DFT results

SevenNet-0 (machine-learned potential) predicts that Ca1 H2 Li4 P2 Pb1 [Amm2] (1:1 superlattice) has a highest Gamma-point phonon wavenumber of the calculated cell of 953.5 cm-1.
r2SCAN gives Al2 Nb1 Ti1 [P4/mmm] (1:1 superlattice) a volume of 16 Å³/atom.
PBEsol predicts that Cd1 Si1 Ti2 [R-3m] has a volume of 18 Å³/atom.
PET-OMAD-S (machine-learned potential) gives BaPt2CuAgAu [Pma2] (2 + 2 superlattice) an incompressibility of 108 GPa.